Simulation summary

bare Rh(111) surface, surface Rh atom (bonded to 9 Rh, and to Sn of the adsorbate; level with the adsorbate-free surface's top heavy atom) beside reacted Sn(NMe2)4 (split into C6H18N3Sn (on Rh) and C2H6N (on Rh)), coverage 1.01 per nm² by r²SCAN+rVV10 (remark: other products may be lower) → shortest bond length Rh-Rh 2.63 Å, longest bond length Rh-Rh 2.79 Å, bond length Rh-Sn (to the adsorbate) 2.50 Å